First-principles data

- Hf6RuIn2 in P-62m, #189, silver on the indium site (AgIn), 1 of 6 replaced: BEEF-vdW density of states within about 0.4 eV of the Fermi level 1.087 states/eV per atom